crystal	symmetry	case	method	remark	maximum host-atom displacement Δr_max [Å]
Cs2Cu3F12Hf	R-3m, No. 166	F_i^{0} defect, calculated in a cell of 36 atoms	r2SCAN	not the ground state	0.864
ScInN2	C2/c	neutral Li interstitial, 32-atom cell	r2SCAN	-	0.303
WPd4	R-3m	neutral H interstitial, 35-atom cell	r2SCAN	-	0.050
Ag2CuNiO4	P2/m, No. 10	Cu_i^{0} defect, calculated in a cell of 32 atoms	r2SCAN	-	1.135
ordered Mg0.4Zn0.6S	Imm2, No. 44	S_i^{0} defect, calculated in a cell of 30 atoms	r2SCAN	-	0.969
CsMg2Zn2As3	P-4m2	neutral Cs interstitial, 32-atom cell	r2SCAN	-	0.393
Ba3Ti2InO9	P-3m1	neutral B interstitial, 30-atom cell	r2SCAN	-	0.832
In2S3	Cm	neutral H interstitial, 35-atom cell	r2SCAN	-	0.305